r2SCAN predicts that Zn2BeCdS4 (space group P3m1, #156) (+2.25% shear strain between [1-100] and [0001]) has a lowest zone-centre optic mode frequency (negative when imaginary) of 43.43 1/cm, an orientationally averaged electronic relative permittivity ε_r,∞ of 5.328 and a long-wavelength index of refraction (isotropic average) of 2.308.

rVV10 predicts that Sn3ZrS8 (space group R-3m, #166) (on the lattice of ZrSn3Se8) (remark: without LO-TO splitting) has a highest-frequency Γ mode without LO–TO splitting of 283 1/cm.

PBEsol predicts that AlGaPdLa (space group R3m, #160) has a cell volume per atom of 21 Å^3/atom.

HISS+SOC gives AgAuZr2 (space group Pmmm, #47) (remark: doubtful: it relaxed to a cell whose proportions differ from the given one's by over 8%) an electronic DOS in a window of about ±0.2 eV centered on the Fermi energy of 0.607 states/eV per atom and a ⟨v_F⟩ of 6.553 10⁵ m/s.

r2SCAN gives NbCr2C2 (space group R-3m) (remark: without LO-TO splitting) a highest-frequency Γ mode without LO–TO splitting of 607 1/cm.

EAM (force field) gives CuPt4 (space group I4/mmm, #139) (remark: without LO-TO splitting) a highest-frequency Γ mode without LO–TO splitting of 216 1/cm.

PBEsol gives Ru2NbTi (space group Cmcm, #63) (remark: without LO-TO splitting) a highest-frequency Γ mode without LO–TO splitting of 261 1/cm.

PBEsol+D3 predicts that AgGa5S4Se4 (space group P-42m) (remark: doubtful: it includes the strain energy of another functional's geometry) has a formation enthalpy of -0.6 eV atom⁻¹.

WC gives MgLi2Br2Cl2 (space group Cmmm, #65) (remark: doubtful) a hole effective mass (harmonic mean over directions) of 0.838 m0.

mBEEF gives InNi3Mg2 (space group R-3m, #166) a computed energy band gap of 0.0 eV.

PBEsol predicts that AgPdY2 (space group Fm-3m, #225) has an electronic DOS in a window of about ±0.2 eV centered on the Fermi energy of 0.720 states/eV per atom, a ⟨v_F⟩ of 5.108 10⁵ m/s, a shear modulus (VRH average) of 29.91 GPa, a modulus of elasticity (Hill average) of 80.55 GPa, an elastic modulus C11 of 122.2 GPa and an elastic modulus C12 of 70.13 GPa.

r2SCAN predicts that La4S2TeSeH4 (space group C2/m) (remark: without LO-TO splitting) has a highest-frequency Γ mode without LO–TO splitting of 1061 1/cm.

LDA gives Ru3Ti2Hf (space group P4/mmm, #123) an electronic DOS in a window of about ±0.2 eV centered on the Fermi energy of 0.257 states/eV per atom.

r2SCAN predicts that Al7Pd5 (space group I4mm, #107) has a cell volume per atom of 17 Å^3/atom.

PET-OMat-S (machine-learned potential) predicts that Ni4PdCo (space group P3m1, #156) (+2.4% uniaxial strain along [11-20], other dimensions held) has an energy relative to the unstrained structure of 6.376 meV atom⁻¹ and a uniaxial stress (+ tensile, − compressive) of 6.998 GPa.

r2SCAN gives PbCuAsO4 (space group P-1, #2) (-0.75% biaxial strain in the (001) plane) an energy relative to the unstrained structure of 0.523 meV atom⁻¹ and a half-trace of the in-plane stress tensor (compression negative) of -0.720 GPa.

PBEsol predicts that Ge3Se5O (space group P1, #1) (remark: doubtful) has a low-frequency dielectric constant of 16.

r2SCAN predicts that ZnBe2PbSe4 (space group Pm, #6) has a formation enthalpy of -0.7 eV atom⁻¹.

LDA predicts that SnAg2Au2Sb (space group I4mm, #107) has an electronic DOS in a window of about ±0.2 eV centered on the Fermi energy of 0.365 states/eV per atom.

r²SCAN+rVV10 gives MoCrSn2S8 (space group P3m1, #156) (remark: not the ground state) a mass density of 4.379 g/cm3, a lattice constant a of 3.408 angstrom and a c-axis length of 24.20 angstrom.

HSE06+D3 predicts that GeH3Cl (space group Cmc21) (at 4.5 GPa) has a cell volume per atom of 13 Å^3/atom.

PET-OMat-S (machine-learned potential) gives ordered Ga0.5Al0.5As0.5Sb0.5 (space group R3m, #160) (-3% biaxial strain in the (0001) plane) an energy relative to the unstrained structure of 18.27 meV atom⁻¹ and a half-trace of the in-plane stress tensor (compression negative) of -3.733 GPa.

AM05 predicts that Na4H2O2BrCl (space group Pm) has an average electron effective mass of 0.39 m0.

PBEsol predicts that InRuMg (space group Pmmm, #47) (remark: without LO-TO splitting) has a highest-frequency Γ mode without LO–TO splitting of 313 1/cm.

PBEsol gives CuPt2Mo (space group P4/mmm, #123) a Debye temperature derived from elastic moduli of 378.2 K.

HSE06 gives AlIrTaLi (space group F-43m, #216) (+1.5% biaxial strain in the (001) plane) a computed E_g (direct) of 1.930 eV.

HISS predicts that MgAl2O4 spinel (space group Fd-3m) (+2% uniaxial strain along [110], other dimensions held) has a computed energy band gap of 8.1 eV.

MACE-MPA-0 (machine-learned potential) gives Ba2BiNbO6 (space group C2/m) (remark: without LO-TO splitting) a highest-frequency Γ mode without LO–TO splitting of 704 1/cm.

r2SCAN gives RhIrCa (space group Imma, #74) an electronic DOS in a window of about ±0.2 eV centered on the Fermi energy of 0.852 states/eV per atom, an orientationally averaged unscreened plasma frequency of 4.270 eV and a direction-averaged resistivity scaling figure of merit (ρ_0λ) of 12.59 10⁻¹⁶ Ω m².

AM05 gives NiCo2W (space group P4/mmm, #123) a cell volume per atom of 11 Å^3/atom.

SOGGA gives Hg3LaSi (space group Fmm2, #42) an electronic DOS in a window of about ±0.4 eV centered on the Fermi energy of 0.323 states/eV per atom.

MACE-MPA-0 (machine-learned potential) predicts that NiRh2InC (space group P4/mmm, #123) has a cell volume per atom of 13 Å^3/atom.